DFT results

compound, case, method, remark, result
"polar orthorhombic (Pca21) Hf0.5Zr0.5O2 with La on 6.25% of the cation sites, Gd on 6.25% of the cation sites and compensating vacancies on 3.12% of the O sites", "stress-free, one quasi-random Hf14Zr14La2Gd2O62 cell", r²SCAN+rVV10, -, "⟨ε^S⟩, static relative permittivity 24.2; static dielectric tensor component ε11 at fixed strain, with 1 along the long axis a 21.3; εb at fixed strain (static) 24.8; static dielectric constant along the polar c axis at fixed strain 26.6"
monoclinic (P21/c) HfO2 with La on 6.25% of the cation sites and compensating vacancies on 1.56% of the O sites, "clamped to the polar phase's (001) plane at 0% biaxial strain, in its own lowest orientation, one quasi-random Hf30La2O63 cell", r²SCAN+rVV10, not checked against measurements, "⟨ε^S⟩, static relative permittivity 18.1; static relative permittivity perpendicular to the film plane, strain held fixed, long axis along the normal and twofold axis lying in the plane 15.6; one third of the trace of the optical dielectric tensor 4.60; lowest eigenvalue of the clamped static dielectric tensor 15.2; intermediate principal clamped static permittivity ε^S 19.3; maximum principal static dielectric constant, strain-clamped 19.7"
polar orthorhombic (Pca21) HfO2 with Sc on 6.25% of the cation sites and V on 6.25% of the cation sites, "stress-free, one quasi-random Hf28Sc2V2O64 cell", PBEsol, -, "⟨ε^S⟩, static relative permittivity 29.1; static dielectric tensor component ε11 at fixed strain, with 1 along the long axis a 29.9; εb at fixed strain (static) 28.0; static dielectric constant along the polar c axis at fixed strain 29.5"
SrTiO₃-based perovskite alloy with 2 Bi on the Sr sublattice and 2 Sc on the Ti sublattice per 8 formula units, "one quasi-random supercell, σ = 0, SG Cc, pseudocubic setting a ≤ b ≤ c, one domain, 0 K, clamped (constant strain)", LDA, "the same calculation in r2SCAN+rVV10 missed its lab check; the cell is polar, so this may be a frozen ferroelectric's response; omits the quantum motion that keeps real SrTiO3 non-polar", mean zero-frequency dielectric permittivity ε(0) 61.7; total (electronic + ionic) dielectric constant along a 98.0; b-axis static k value 43.5; zero-frequency relative permittivity for E ∥ c 43.5
"tetragonal (P42/nmc) HfO2 with Al on 3.12% of the cation sites, Y on 3.12% of the cation sites and compensating vacancies on 1.56% of the O sites", "stress-free, one quasi-random Hf30AlYO63 cell", r2SCAN, "the same calculation in r2SCAN+rVV10 missed its lab check; the tetragonal cell is distorted, and is tetragonal only on average", "⟨ε^S⟩, static relative permittivity 30.8; lowest eigenvalue of the clamped static dielectric tensor 18.5; intermediate principal clamped static permittivity ε^S 34.2; maximum principal static dielectric constant, strain-clamped 39.7"
"tetragonal (P42/nmc) Hf₀.₅Zr₀.₅O₂ doped with Sr on 3.12% of the cation sites, with compensating vacancies on 1.56% and uncompensated vacancies on 1.56% of the O sites", "stress-free, Zr₁₆Hf₁₅SrO₆₂ SQS supercell, one configuration", r²SCAN+rVV10, "this method missed its lab check; the tetragonal cell is distorted, and is tetragonal only on average; linear only in small fields", "⟨ε^S⟩, static relative permittivity 31.9; lowest eigenvalue of the clamped static dielectric tensor 24.1; intermediate principal clamped static permittivity ε^S 32.2; maximum principal static dielectric constant, strain-clamped 39.6"
"(Li, F)-codoped rock-salt MgO (1 Li replacing Mg, 1 F replacing O, 16 formula units)", "lowest-energy ordering found, stress-free, I4mm symmetry, pseudocubic a ≤ b ≤ c, single-domain clamped crystal at 0 K", PBEsol, "the same calculation in r2SCAN+rVV10 missed its lab check; r2SCAN+rVV10 misses the rise in permittivity seen in real (Be,Mg)O films", mean zero-frequency dielectric permittivity ε(0) 10.3; total (electronic + ionic) dielectric constant along a 9.84; b-axis static k value 10.5; zero-frequency relative permittivity for E ∥ c 10.5
monoclinic (P21/c) HfO2 with La on 12.5% of the cation sites and compensating vacancies on 3.12% of the O sites, "clamped to the polar phase's (001) plane at +2% biaxial strain, in its own lowest orientation, one quasi-random Hf28La4O62 cell", r2SCAN, not checked against measurements, "⟨ε^S⟩, static relative permittivity 19.2; strain-clamped static permittivity along the film normal, with both the long axis and the twofold axis in the plane of the film 21.3; one third of the trace of the optical dielectric tensor 4.48; lowest eigenvalue of the clamped static dielectric tensor 16.7; intermediate principal clamped static permittivity ε^S 19.4; maximum principal static dielectric constant, strain-clamped 21.4"
"polar orthorhombic (Pca21) HfO2 with Y on 6.25% of the cation sites and compensating vacancies on 1.56% of the O sites, with the dopants filling adjacent cation planes in turn, normal to the polar phase's b axis", "stress-free, Hf30Y2O63 cell", r²SCAN+rVV10, -, "⟨ε^S⟩, static relative permittivity 21.3; static dielectric tensor component ε11 at fixed strain, with 1 along the long axis a 18.8; εb at fixed strain (static) 22.4; static dielectric constant along the polar c axis at fixed strain 22.7"
"tetragonal (P42/nmc) HfO₂ doped with Ca on 3.12% of the cation sites, with compensating vacancies on 1.56% and uncompensated vacancies on 3.12% of the O sites", "stress-free, Hf₃₁CaO₆₁ SQS supercell, one configuration", LDA, "the same calculation in r2SCAN+rVV10 missed its lab check; the tetragonal cell is distorted, and is tetragonal only on average", "⟨ε^S⟩, static relative permittivity 33.2; lowest eigenvalue of the clamped static dielectric tensor 20.8; intermediate principal clamped static permittivity ε^S 35.5; maximum principal static dielectric constant, strain-clamped 43.4"
NaTaO₃ (perovskite), "(110) film at +2% biaxial strain, space group Pna21, pseudocubic axes a ≤ b, single domain at 0 K and fixed strain", LDA, "the same calculation in r2SCAN+rVV10 missed its lab check; functionals disagree on how polar it is; the cell is polar, so this may be a frozen ferroelectric's response; the soft mode is very sensitive to the pseudopotentials", mean zero-frequency dielectric permittivity ε(0) 390; static k value in the film thickness direction 98.1; total (electronic + ionic) dielectric constant along a 117; b-axis static k value 117; zero-frequency relative permittivity for E ∥ c 940
"Sc-doped m-ZrO₂ (P21/c), 12.5 cat% Sc, with 3.12% compensating O vacancies", "epitaxial constraint: polar phase (001), biaxial strain -2%, orientation of lowest energy for this phase, 1 SQS, Zr₂₈Sc₄O₆₂", LDA, not checked against measurements, "⟨ε^S⟩, static relative permittivity 17.8; static relative permittivity perpendicular to the film plane, strain held fixed, long axis along the normal and twofold axis lying in the plane 15.8; one third of the trace of the optical dielectric tensor 5.20; lowest eigenvalue of the clamped static dielectric tensor 15.6; intermediate principal clamped static permittivity ε^S 18.4; maximum principal static dielectric constant, strain-clamped 19.3"